Simulation summary

Within mBJ, RbKO2 [C2/c] (+1.5% axial strain in the [001] direction) is found to have a theoretical smallest valence-to-conduction band gap at the same k-point of 5.497 eV.
Within HSE12s, YBi3O4Se2 [Amm2] (-1% biaxial strain in the (001) plane) is found to have a theoretical smallest valence-to-conduction band gap at the same k-point of 2.626 eV.